Calculated properties

Task: estimate the DFT (r2SCAN) result for an O vacancy near the interface of SiO2 on 4H-SiC(1-100) (4.4 Å into the amorphous SiO2 from interface 1, at a site bonded to 2 Si) (remark: one site in one model; shallow levels aren't counted).
Answer: thermodynamically stable charge state with EF at the 4H-SiC valence band maximum 2 e and q at EF = E_CBM (4H-SiC) 0.00 e

Task: estimate the DFT (r2SCAN) result for C_Si near the 4H-SiC(0001)/Al₂O₃ interface (Si-face (0001) 4H-SiC/Al₂O₃ interface 1, 1.0 Å into the 4H-SiC, 3C+1O coordination) (remark: one site in one model; shallow levels aren't counted; includes a wider rearrangement of the stack).
Answer: thermodynamically stable charge state with EF at the 4H-SiC valence band maximum 0.00 e and q at EF = E_CBM (4H-SiC) -2 e